Computed values

[r2SCAN+rVV10] C6H18I4N2Pb (P21/c): mean net atomic charge of N from Bader analysis = -1.12 e, mean net atomic charge of H from Bader analysis = 0.17 e, mean net atomic charge of Pb from Bader analysis = 1.02 e, mean net atomic charge of C from Bader analysis = 0.10 e, mean net atomic charge of I from Bader analysis = -0.62 e
[r2SCAN shifted to the HSE06 gap] intermetallic RuGa3 (P42/mnm): long-wavelength index of refraction = 4.03, high-frequency dielectric constant ε_∞ = 16.2, n at 589 nm = 4.67, static electronic birefringence = 0.119, birefringence value (Δn) at λ = 589 nm = 0.528, photon energy hν at the 1 per micron onset of direct absorption = 1.29 eV
[r2SCAN+rVV10] cesium sodium thallium iodide Cs2Na3TlI6 (C2/m): calculated minimum direct energy gap = 3.74 eV, calculated SOC-corrected band gap = 3.23 eV
[r2SCAN+rVV10 shifted to the HSE06 gap] C18H15N5O (P-1): photon energy hν at the 1 per micron onset of direct absorption = 3.40 eV, calculated offset of the absorption onset above the band gap = 0.05 eV, photon energy hν at the 10 per micron onset of direct absorption = 3.40 eV, direct absorption coefficient at 589 nm = 0.00 per μm, ideal solar cell efficiency η (thickness L = 0.5 μm, direct absorption) = 1.7 %